orthorhombic GaAl2N3 (Immm, no. 71) by PBE+D3(BJ) → conduction-band effective mass 0.37 m_e